DFT results

Task: estimate the HSE06 result for a Cu-on-Ga substitution in cubic GaP (charge -1, spin 1/2, about C1 symmetry, nucleus: Cu with 4 P at 2.29 to 2.30 Å, part of the defect and with the most spin) (remark: transition-metal guests' couplings missed their lab check; much of the isotropic part may be the PAW potential's error; the orbital term is left out, and may be large).
Answer: A_iso(⁶³Cu) -119 MHz

Task: estimate the HSE06 result for a Cu-on-B substitution in c-BN (charge 0, spin 1, about C2v symmetry, nucleus: Cu with 4 N at 1.79 to 1.82 Å, part of the defect and with the most spin) (remark: transition-metal guests' couplings missed their lab check; much of the isotropic part may be the PAW potential's error; the orbital term is left out, and may be large).
Answer: A_iso(⁶³Cu) -203 MHz